DFT results

Cmcm CaTi2O4(001) grown on R-3m KNdTe2(10-14) by r²SCAN+rVV10 -> shortest distance across 2.30 Å, interface dipole -0.43 eV
P6/mmm YB2(11-20) grown on I-42d AgInS2(110) by r²SCAN+rVV10 -> shortest distance across 1.89 Å, interface dipole -1.87 eV
Fd-3m LiZn(110) grown on Ia-3 Lu2O3(110) by r²SCAN+rVV10 -> shortest distance across 1.78 Å, interface dipole 1.69 eV
Pm-3m RuAl(110) grown on P-4m2 AlInAs2(100) [zincblende (110)] by r²SCAN+rVV10 -> shortest distance across 2.43 Å, interface dipole 0.30 eV
R-3m PtCoO2(01-12) grown on F-43m TiCoSb(110) by r²SCAN+rVV10 -> shortest distance across 1.89 Å, interface dipole 1.09 eV
C2/m CuAl(11-2) grown on P4_2/mnm FeGa3(101) by r²SCAN+rVV10 -> shortest distance across 2.33 Å, interface dipole -0.12 eV
I4_1md NbAs(101) grown on I-4 ZnAl2Te4(100) by r²SCAN+rVV10 -> shortest distance across 2.44 Å, interface dipole -0.85 eV
Fm-3m Ni(111) grown on Fm-3m NaI(110) by r²SCAN+rVV10 -> shortest distance across 2.69 Å, interface dipole 1.67 eV